Calculated properties

SnSe (Cmcm, No. 63); GGA-PBE; net magnetic moment: 0.00 μB per atom
ScHf3Ni2 (Fmm2, No. 42); GGA-PBE; bulk modulus: 116 GPa
Cs2Pa(O2)F5 (C2/c, No. 15); HSE; computed band gap: 4.59 eV
LiFe4As4 (P4mm, No. 99); r²SCAN; largest atomic moment: 2.85 μB; magnetisation: 0.00 T; size of the spin polarisation at Fermi level: 0.0 %; lead of parallel spins over the best other order: -138 meV per magnetic atom
KF (Fm-3m, No. 225); HSE; computed band gap: 8.10 eV [experiment: band gap 10.8 eV (rock salt, mostly low-temperature values)]
ScSb3F12 (Cm); r2SCAN+D3; formation energy: -2.87 eV per atom
Cs3Fe5O12 (Pm, No. 6); r2SCAN+U; density: 4.59 g/cm³; energy above competing phases: 180 meV/atom
Sr2SbTe (C2/m, No. 12); r²SCAN; formation energy: -1.55 eV per atom
Cs6SbAs (R-3m); HSE; computed least direct gap: 1.74 eV
YAl(BO3)2 (R-3, No. 148); G0W0 with the Bethe-Salpeter equation (from r2SCAN) (remark: estimated for the indirect exciton, with the direct one at 7.52 eV); computed optical gap by G0W0 and the Bethe-Salpeter equation: 7.40 eV
MnPdI (R3m, No. 160); r2SCAN+rVV10; largest atomic moment: 4.03 μB; magnetisation: 0.00 T; size of the spin polarisation at Fermi level: 0.0 %
HfTiTe (P4/nmm); r2SCAN+rVV10; volume: 22.9 Å³ per atom
ZrVSe2 (P21/m); r²SCAN; net magnetic moment: 0.00 μB per atom
NaBaYF6 (P-62c); HSE; computed band gap: 9.07 eV
Hf3B4C (P63/mmc); r²SCAN; volume: 10.5 Å³ per atom
Sc3Zr3N2S4 (P-6m2); r²SCAN; density: 5.00 g/cm³; energy above competing phases: 58 meV/atom; cohesive energy: 6.18 eV/atom; states at Fermi level: 0.33 per eV per atom